DFT results

aqueous-phase conversion of [In(H2O)6]³⁺ to [In(C2H4NO2)(H2O)4]²⁺ by uptake of C2H4NO2⁻ and loss of 2 H2O, ligand, in any protonation state: glycinate / LC-ωPBE-D3(BJ)/SMD//B3LYP-D4 with no outer waters (remark: the same calculation in ωB97M-V/SMD missed its lab check; the method's mean absolute error on like measurements is 8.8 log units) / log10 of the binding constant at 25 °C: 20.9
[Ru(H2O)6]²⁺ + NO3⁻ = [Ru(NO3)(H2O)5]⁺ + H2O (aqueous), ligand, in any protonation state: nitrate / LC-ωPBE-D3(BJ)/SMD//B3LYP-D4 with no outer waters (remark: the same calculation in ωB97M-V/SMD missed its lab check; the method's mean absolute error on like measurements is 8.8 log units) / log10 of the binding constant at 25 °C: 3.7
formation of [Co(NH3)4(H2O)2]³⁺ from [Co(NH3)3(H2O)3]³⁺ and NH3 in water with loss of H2O / PBE0-D3(BJ)/SMD//B3LYP-D4 with no outer waters (remark: the same calculation in ωB97M-V/SMD missed its lab check; the method's mean absolute error on like measurements is 8.8 log units; a species may have a lower form) / log10 of the binding constant at 25 °C: 9.6
binding of C3H2O4²⁻ to [Ga(H2O)6]³⁺ in water to give [Ga(C3H2O4)(H2O)4]⁺ and 2 H2O, ligand, in any protonation state: malonate / LC-ωPBE-D3(BJ)/SMD//B3LYP-D4 with no outer waters (remark: the same calculation in ωB97M-V/SMD missed its lab check; the method's mean absolute error on like measurements is 8.8 log units) / log10 of the binding constant at 25 °C: 25.3
complexation equilibrium [Zn(H2O)6]²⁺ + Br⁻ ⇌ [ZnBr(H2O)5]⁺ + H2O in water / ωB97M-V/SMD//B3LYP-D4 with no outer waters (remark: this method missed its lab check; the method's mean absolute error on like measurements is 8.1 log units) / log10 of the binding constant at 25 °C: 6.0 / standard Gibbs energy of reaction at 25 °C: -34.1 kJ/mol
formation of [In(C2H4N4)(H2O)5]³⁺ from [In(H2O)6]³⁺ and C2H4N4 in water with loss of H2O, ligand, in any protonation state: 3-amino-1,2,4-triazole / DLPNO-CCSD(T)/CBS//B3LYP-D4 plus ωB97M-V/SMD solvation with no outer waters (remark: the same calculation in ωB97M-V/SMD missed its lab check; the method's mean absolute error on like measurements is 9.5 log units) / log10 of the binding constant at 25 °C: 4.0
displacement of one H2O from [Co(H2O)6]²⁺(aq) by HPO4²⁻(aq) to form [Co(HPO4)(H2O)5](aq), ligand, in any protonation state: phosphate / PBE0-D3(BJ)/SMD//B3LYP-D4 with 12 explicit outer waters (remark: the same calculation in ωB97M-V/SMD missed its lab check; the method's mean absolute error on like measurements is 2.2 log units) / log10 of the binding constant at 25 °C: 6.0
the aqueous equilibrium [Ga(H2O)6]³⁺ + Cl⁻ ⇌ [GaCl(H2O)5]²⁺ + H2O / ωB97M-V/SMD//B3LYP-D4 with 12 explicit outer waters (remark: this method missed its lab check; the method's mean absolute error on like measurements is 1.8 log units) / log10 of the binding constant at 25 °C: -3.6 / standard Gibbs energy of reaction at 25 °C: 20.3 kJ/mol